compound	space group	system	functional	remark	result	lab value
BiAsSe₃	R3m	-	vdW-DF-C09	doubtful: the gap is so narrow that the bands may be inverted	hole mass (harmonic mean over directions) 0.327 m_e	-
Hf₂Ti₂Se₇Te	-	isolated sheet	r²SCAN	-	density of states within about 0.4 eV of the Fermi level 0.293 states/eV per atom	-
AgGaSeSO₈	Cm	-	HSE	-	theoretical band gap 3.93 eV	-
TiNb₃ intermetallic	Fm3̄m	Sc_Ti center, 1 of 8 replaced	r²SCAN	-	substitution energy 0.55 eV	-
sodium thorium arsenide (Na₂ThAs₂)	P3̄m1	Va_As⁰ center, vs. pure elements, 45 atoms/cell	DFT-LDA	doubtful: it includes the strain energy of another functional's geometry	formation energy 3.52 eV	-
CaY₄Pt₅ intermetallic	-	(101)-oriented slab, ~10 Å slab cut parallel to {510} of the cubic parent structure, with Au occupying the outermost Pt sites	BLYP	-	work function 2.69 eV	-
strontium gold bismuth selenide (SrAuBiSe₃)	P2₁/m	(110) face, 10.8 Å thick film	GGA-PBEsol	-	ionization energy 4.85 eV	-
chalcopyrite CuInSe₂	I4̄2d	-	TASK	-	theoretical widest gap near the Fermi level 0.447 eV; theoretical gap between filled and empty levels 0.447 eV	band gap 1.0 eV
NbFeIrAl	F-43m	(110) surface, 6.4 Å film	r2SCAN+rVV10	doubtful: it includes the strain energy of another functional's geometry	surface energy 2.43 J/m2	-
magnesium platinum gallium germanide (Mg₄Pt₂GaGe)	P6̄m2	(112̄0) face, 6.5 Å thick film	HSE	-	density of states within about 0.2 eV of the Fermi level 0.341 states/eV per atom	-
PNO	Cc	S_O center, 1 of 12 replaced	HSE	-	theoretical widest gap near the Fermi level 6.222 eV; theoretical gap between filled and empty levels 6.222 eV	-
V6FeIr	Pm-3	-	r²SCAN	-	Poisson's ratio (Hill average) 0.288; longitudinal speed of sound in a polycrystal 6.739 km/s; transverse speed of sound in a polycrystal 3.677 km/s; elastic Debye temperature 520.5 K	-